r²SCAN gives K2HgF5 (P4/mmm) a lowest optical phonon at the zone centre (negative if imaginary) of -57.37 cm⁻¹.
PET-MAD-S 1.6 (machine-learned potential) gives HgSe3Te2Zn4 (R3m, rhombohedral) a lowest optical phonon at the zone centre (negative if imaginary) of 23.27 cm⁻¹.
r²SCAN predicts that TiNbZn2 (P4/mmm) (+2% uniaxial strain along [100], other dimensions held) has a lowest optical phonon at the zone centre (negative if imaginary) of 144.7 cm⁻¹.
r²SCAN gives BaSr3Mg2As4 (Cm) (on the lattice of BaSr3Mg2P4) a lowest optical phonon at the zone centre (negative if imaginary) of 68.12 cm⁻¹, a mean electronic relative permittivity of 7.697 and a long-wavelength refractive index (mean over directions) of 2.774.
PBEsol gives BeCd2Te3 (P3m1, trigonal) (-2.4% (0001) biaxial strain) a lowest optical phonon at the zone centre (negative if imaginary) of 19.43 cm⁻¹.
PET-OMat-S (machine-learned potential) gives D03 Mn3Si (ε_[001] = -2.4%, uniaxial) a lowest optical phonon at the zone centre (negative if imaginary) of 226.4 cm⁻¹.
PET-OMAD-S (machine-learned potential) predicts that Al2Pd (I4/mmm, tetragonal) has a lowest optical phonon at the zone centre (negative if imaginary) of 172.3 cm⁻¹.
SOGGA predicts that ordered Ba0.5Ca0.5F (R-3m, rhombohedral) has a lowest optical phonon at the zone centre (negative if imaginary) of 106.0 cm⁻¹.